Simulation summary

With HSE06 ΔSCF on r²SCAN+rVV10 geometries, we obtain for a surface Ge atom (bonded to 2 Ge, and to N of the adsorbate; 0.7 Å below the adsorbate-free surface's top heavy atom) beside reacted NH (inserted into a surface Ge-Ge bond) on bare (100)-oriented germanium surface with asymmetric dimers in a primitive (2×2) pattern (surface coverage 0.78 nm⁻²) (remark: a 3p hole stands in for the 3d one; other products may be lower; less sure, as electrons probably drifted into a level that the hole pulls down) a Ge 3d5/2 binding energy (referenced to the vacuum level of the adsorbate-free surface, calibrated to one measured line) of 34.47 eV and a Ge 3d5/2 core-level shift with respect to the substrate line of 0.65 eV. With HSE06 ΔSCF on r²SCAN+rVV10 geometries, we obtain for a Hf atom (bonded to 4 Cl, and to O and N of the surface) of intact adsorbed HfCl4 on aminated m-HfO2(001) (3.8 μ-NH2 nm⁻², 3.8 μ-OH nm⁻²) (surface coverage 0.95 nm⁻²) (remark: its lab check passed, but had no case like this; the surface is metastable, as it has a lower form; its calibration, in a metal, may not carry over; less sure for a transition metal in a compound) a Hf 4f7/2 binding energy (referenced to the vacuum level of the adsorbate-free surface, calibrated to one measured line) of 21.61 eV. Calculations on the gas-phase dissociation BCl2(StBu) → BCl2 + StBu with CCSD(T)//ωB97X-D3(BJ) (remark: not checked against measurements) yield a bond dissociation energy (BDE) at 0 K of 4.41 eV. With HSE06 ΔSCF on r²SCAN+rVV10 geometries, we obtain for a surface Zr atom (bonded to 6 O, and to Cl of the adsorbate; 1.6 Å below the adsorbate-free surface's top heavy atom; one of 2 alike) beside the adsorbed product of the step O-H* + TiCl4 → O-TiCl3* + HCl on hydroxylated monoclinic ZrO2 (-111) facet with 4.5 μ-OH groups per nm² (surface coverage 0.75 nm⁻²) (remark: its lab check passed, but had no case like this; its calibration, in a metal, may not carry over; the product may have lower forms; less sure for a transition metal in a compound) a Zr 3d5/2 binding energy (referenced to the vacuum level of the adsorbate-free surface, calibrated to one measured line) of 186.18 eV. Calculations on Si–O bond scission in Si(OH)2F-OSi(OH)3, a molecular model of SiO2, via acidic hydrolysis with H3O⁺ in water (4 additional explicit water molecules, 1 M etchant, associative mechanism) with r²SCAN-D4/SMD//B3LYP-D4 (remark: this method missed its lab check; probably too high, as the hydronium must stay beside the bond) yield a G(product complex) − G(separated reactants) at 25 °C of 34.1 kJ mol⁻¹. Calculations on a B_Ga-In_Ga pair in gallium mononitride (charge +1, spin 1/2, about C1 symmetry, nucleus: Ga with 4 N at 1.91 to 1.93 Å, 1.93 Å from the atom with the most spin) with PBEsol on HSE06 geometries (remark: the isotropic part lacks core polarization) yield an A_iso(⁶⁹Ga) of -76.8 MHz and a b(⁶⁹Ga) (axial hf term, A∥ = a + 2b) of -1.59 MHz. Calculations on the aqueous-phase oxidation of the silicon–germanium bond in SiH3-GeH3 (a model cluster for SiGe) using H2O2 as the oxidant along with NH3 (stepwise oxidation by 1 molar preassociated etchant with 3 added explicit waters) with ωB97M-V/SMD//B3LYP-D4 (remark: this method missed its lab check; the change with temperature is unreliable; ωB97M-V's barriers for Ge and SiGe are far above those from measured etch rates) yield a Gibbs free energy barrier at 80 °C (largest rise from the reactants or any preceding minimum) of 91.5 kJ mol⁻¹ and a log10 k (Eyring, per bond, k in s⁻¹, 80 °C, 1 M preassociated etchant) of -0.7. Calculations on oxygen vacancy in amorphous mixed Ga–Zn oxide, metal ratio Ga:Zn = 5:1 with DD-PBE0 (remark: a learned potential made the glass; not checked against measurements) yield a standard deviation among samples of the (+2/0) adiabatic transition level, each charge's most stable site of 0.12 eV. Calculations on the Re_Al defect in alpha-aluminum(III) oxide (space group #167) (total spin moment of 1 μB in the +3 charge state and 2 μB in the +2 charge state) with HISS (remark: the carrier changes its orbital on the way; such barriers missed their lab check, and real ones can be far lower) yield a ΔEb for h⁺ capture (Marcus), initial charge state +2 of 0.01 eV. Calculations on a Ti atom (bonded to 6 N at 1.84 to 2.40 Å; bonded to the added N; 0.3 Å outside the electrode's outer plane) at N on O's site (2.1 Å into the monoclinic HfO2(010) from the electrode's outer plane) in a stack of MIM structure with a monoclinic HfO2(010) dielectric, TiN(001) electrodes and 3.7 × 10¹⁴ cm⁻² of excess O with PBEsol ΔSCF on r²SCAN geometries (remark: atoms' shifts narrowly missed their lab check; one small model of the interface) yield a Ti 2p3/2 XPS peak position in binding energy (EF = 0, calibrated to one measured peak) of 456.10 eV, a Ti 2p XPS peak shift on the binding-energy scale, measured from the mean position inside the defect-free electrode of 0.67 eV, a Ti 2p binding energy shift due to initial-state effects, relative to the line averaged over the electrode interior before the defect is introduced of 0.28 eV and a total minus initial-state Ti 2p core-level shift, both measured from the mean line inside the electrode in the defect-free model of 0.39 eV. Calculations on an O atom (of a hydroxyl; neighbours Ga at 2.06 Å (which has 6 O), Ga at 2.08 Å (4 O), In at 2.23 Å (6 O); H at 1.034 Å; 1.03 Å from the defect) at interstitial H (charge -1; as a hydroxyl; nearest metals In at 2.5 Å, In at 2.5 Å, Ga at 2.5 Å, Ga at 2.6 Å and In at 2.6 Å) in In-Ga-O in the amorphous phase (In:Ga at. ratio 1:2) with HSE06 on r²SCAN geometries (remark: such values missed their lab check; a learned potential made the glass; metals trap two of the electrons, and in HSE06 such forms are almost never as stable as charge +1) yield a C_Q(¹⁷O) of -2.41 MHz and an EFG asymmetry parameter η of 0.86. With rev-vdW-DF2, we obtain for a bilayer of SnSSe (Se-Sn-S from the bottom) on HfSe2 in AbC BaC stacking (registry given bottom first, anions in caps, strained to a shared lattice constant a) (remark: not checked against measurements; sensitive to the choice of valence shells) an E_tot − E_tot(AbC AcB stacking) of 14.90 meV per unit cell and an interlayer spacing d (between the facing atomic planes) of 3.136 Å.